{"compound": "ordered BaLi2SnSe0.5S2.5Te", "space_group": "Cm, monoclinic", "method": "PET-OMat-S+D3(BJ) (machine-learned potential)", "lowest zone-center optical phonon frequency (negative if imaginary) [cm^-1]": 38.81}
{"compound": "Ba1 Hf1 O8 V2", "space_group": "P-3m1, trigonal", "method": "vdW-DF-C09", "lowest zone-center optical phonon frequency (negative if imaginary) [cm^-1]": -48.00}